Simulation summary

Calculations on a complex of oxygen-site chlorine and oxygen-site nitrogen in monoclinic ZrO2 (space group P2_1/c) (charge +3, spin 1/2, on the O site with 3 Zr at a mean 2.09 Å and the O site with 3 Zr at a mean 2.09 Å, about C1 symmetry, nucleus: Zr with 7 O at 2.07 to 2.29 Å, 3.02 Å from the atom with the most spin) with DD-PBE0 on HSE06 geometries (remark: the isotropic part lacks core polarization) yield an anisotropic component (A∥ − A_iso)/2 of the ⁹¹Zr hyperfine tensor of -1.84 MHz. With r2SCAN, we obtain for an O atom (bonded to 4 In; 3.55 Å from the defect) at an O vacancy (charge +2; the missing O was bonded to 4 In; nearest metals In at 2.1 Å, In at 2.2 Å, In at 2.4 Å, In at 2.6 Å and In at 3.5 Å) in amorphous In-Ga oxide (In:Ga = 3:1) (remark: such values missed their lab check; a learned potential made the glass; the structure isn't a minimum in HSE06) a ¹⁷O quadrupolar coupling constant C_Q of -1.83 MHz and a quadrupolar asymmetry parameter η_Q of 0.84. With r2SCAN, we obtain for O diffusion along the coincidence interface of Cu(111) with C-terminated 3C-SiC(-1-1-1) (13:9 surface unit cells, twist angle 13.9°, in-plane strain in SiC of -1.4% and -1.4%) (remark: this method missed its lab check; an idealized interface) an E_seg relative to the most stable bulk Cu site (negative = bound) of -1.03 eV. With RPBE, we obtain for diffusion of tungsten in bulk ruthenium (remark: the same calculation in r2SCAN missed its lab check) a relative stability of substitutional W (energy above the lowest-energy W state there) of 0.00 eV and an energy difference between the substitutional W–vacancy pair on Ru sites and the most stable state of W there of 2.65 eV. With r2SCAN ΔSCF, we obtain for an In atom (with a share of the trapped electrons; neighbours O at 2.17, 2.23, 2.32 and 2.55 Å; nearest metal In at 2.86 Å; 4.03 Å from the defect) at an O vacancy holding one H (charge -1; as H on metal; the missing O was bonded to 3 Ga; nearest metals Ga at 1.9 Å, Ga at 2.1 Å, Ga at 2.4 Å, Ga at 2.7 Å and Ga at 3.4 Å) in amorphous In-Ga oxide (In:Ga = 1:2) (remark: not checked against measurements; a learned potential made the glass; it may ionize in a larger cell; metals trap two of the electrons, and in HSE06 such forms are almost never as stable as charge +1; without the cell's charged background, about 0.2 eV higher per unit of positive charge) an E_B(In 3d) − ⟨E_B(In 3d, defect-free film)⟩ of -0.54 eV. With r2SCAN, we obtain for B at the Cu(111)/α-Al2O3(0001) coincidence interface with Al-terminated α-Al2O3 (one impurity atom per 0.72 nm², near-coincidence match of 13:4 surface cells, in-plane rotation 13.9°, misfit accommodated by straining Al2O3 -4.2% and -4.2%) (remark: not checked against measurements; an idealized interface, with no sites tried inside the Al2O3; the cell's two interfaces act on each other across the thin layer; a lower, rearranged form isn't counted) a segregation energy at the most stable site, relative to an interstitial site in bulk Cu (negative = favorable segregation) of -2.47 eV. Calculations on a dangling-bond center Ga2Al≡N• with added F near the interface of Al2O3-capped Al0.25Ga0.75N(0001) (interface 2 (Al2O3 on N-polar Al0.25Ga0.75N(000-1)), 1.3 Å into the Al0.25Ga0.75N) with HSE06 (remark: one site in one model; the site was built around H, so may be tight; a lower structure may be missing; the passivant doesn't stay bonded at the defect; the defect moves or rebonds away from this site; not checked against measurements) yield an energy gained by moving F from an interstitial site 5.1 Å into Al0.25Ga0.75N to the bound site, E_F at the gap centre of Al0.25Ga0.75N of 1.96 eV and a dissociation energy to interstitial F 5.1 Å inside the Al0.25Ga0.75N, Fermi level at the bottom of the Al0.25Ga0.75N conduction band of 1.78 eV. With B3LYP-D4/C-PCM, we obtain for aqueous-phase oxidation of the Ge-Ge bond of Ge(GeH3)3-GeH3 (Ge cluster model) by H2O2 + HCl (3 extra waters included explicitly, relative to the preassociated etchant at 1 M, single-step oxidation path) (remark: this method missed its lab check; ωB97M-V's barriers for Ge and SiGe are far above those from measured etch rates) a Gibbs free energy at 25 °C of the upper point relative to the lower point (points taken from the ωB97M-V barrier) of 120.2 kJ mol⁻¹. Calculations on the gas-phase insertion RhH(CO)4 + SiCl2 → Rh(SiHCl2)(CO)4 with ωB97X-D3(BJ) yield a product Rh-H distance for the bond that was broken of 3.26 Å, a Mayer bond order between the formerly bonded Rh and H atoms in the product of 0.02, a length of the new rhodium–silicon bond in the reaction product of 2.35 Å, a Mayer's bond order for the new rhodium-silicon bond in the reaction product of 0.82, a length of the new silicon–hydrogen bond in the reaction product of 1.48 Å and a Mayer's bond order for the new silicon-hydrogen bond in the reaction product of 0.94. With G0W0@ωB97X-D3(BJ)//ωB97X-D3(BJ), we obtain for gaseous FeO(OH)2 (name: dihydroxooxoiron) (remark: not checked against measurements) an ionization energy of occupied level 19, counted from the highest, degenerate levels grouped of 29.3 eV and an ionization energy of occupied level 20, counted from the highest, degenerate levels grouped of 30.7 eV. With RPBE, we obtain for ruthenium substituted for aluminum at the symmetrical Σ11 (113)[1-10] tilt boundary in Al3Sc with the L1_2 structure (one solute per 1.11 nm² of boundary area) (remark: not checked against measurements) an energy of the solute at its most stable segregation site minus that on a substitutional site in bulk Al3Sc of 0.17 eV. Calculations on the band of the rock of GeH2 bonded to Ge (mixed with the wag of H bonded to Ge and Si; rock of GeH2 bonded to two Ge; one mode per cell) at the reacting site after the step Ge2H6(g) → Ge2H5* + H* (at the two atoms of one dimer (bare Ge and bare Ge)) on clean, 2×1-reconstructed (001) face of silicon (2.4 nm² surface cell) with r2SCAN+rVV10 (remark: the product may have lower forms) yield a harmonic wavenumber of 427 1/cm and a harmonic vibrational frequency upon H-to-D isotopic substitution of 313 1/cm. Calculations on the reaction Zn(C2H5)2(g) + H* → ZnC2H5* + C2H6(g) (exchange with a surface group; the molecule's C atom bonds to the surface group's H atom, and the rest of the molecule stays on the surface) at a surface In atom on H-covered InN(0001) surface (H on 3 of every 4 surface atoms, 1.30 nm² slab cell) with RPBE//r2SCAN+rVV10 (remark: not checked against measurements) yield an adsorption energy prior to reaction, negative for binding of 0.07 eV and a reaction energy after desorption of the gaseous product, relative to the separated reactants of -1.14 eV. With rev-vdW-DF2, we obtain for a bilayer of WSiGeN4 (N-Ge-N-W-N-Si-N from the bottom) on MoSi2N4 in AbBcBbA BcCaCcB stacking (sites lettered from the bottom, anions in capitals, strained to a common lattice) (remark: not checked against measurements) an interlayer gap Δz between the interfacial atomic planes of 2.925 Å, a ΔV (top vacuum − bottom vacuum) of 679.6 mV, an interlayer shear mode of rigid layers of 16.8 1/cm and an interlayer breathing mode frequency in the rigid-layer approximation of 28.9 1/cm. Calculations on solid Cr(C11H10)(CO)3 (C11H10 has SMILES C1=CC2CC1c1ccccc12) (molecular crystal, space group Pna21, 4 formula units per primitive cell) with r2SCAN+rVV10//rev-vdW-DF2 (remark: the same calculation in rev-vdW-DF2 missed its lab check on differences between like compounds; melting and decomposition are ignored) yield a log₁₀[p_vap(25 °C)/Pa] of -4.1, a log₁₀[p_vap(75 °C)/Pa] of -1.2, a log₁₀[p_vap(125 °C)/Pa] of 1.0, a log₁₀[p_vap(175 °C)/Pa] of 2.7 and an equilibrium sublimation temperature at p = 1 Torr of 430 K. With LAK ΔSCF on r2SCAN geometries, we obtain for a Zn atom (neighbours O at 2.00, 2.01 and 2.06 Å; H at 1.64 Å; nearest metal Ga at 2.74 Å; 1.64 Å from the defect) at interstitial H (charge -1; as H on metal; nearest metals Zn at 1.6 Å, Ga at 1.8 Å, Ga at 2.4 Å, Ga at 2.8 Å and Ga at 2.9 Å) in amorphous In-Ga-Zn-O (In:Ga:Zn = 1:4:1) (remark: not checked against measurements; a learned potential made the glass; usually not the lowest form at this charge; includes a lasting rearrangement of the glass; without the cell's charged background, about 0.2 eV higher per unit of positive charge) an E_B(Zn 2p) − ⟨E_B(Zn 2p, defect-free film)⟩ of 0.57 eV.